First-principles data

When ZrNb3Ti2Ge4 (Amm2) is calculated with WC (remark: doubtful: it includes the strain energy of another functional's geometry), the energy of mixing from Zr2TiGe2 and Nb2TiGe2 in the P4/mbm structure is -1.522 meV/atom.